r2SCAN predicts that substitutional S on Si sites at the (131) twin boundary of C54-TiSi2 (substituting on the most compressed Si site, one solute atom per 0.73 nm², with a the shortest axis and c the longest) (remark: not checked against measurements) has an E_seg vs. substitutional solute in bulk TiSi2 (E_seg < 0: segregation favored) of 0.09 eV.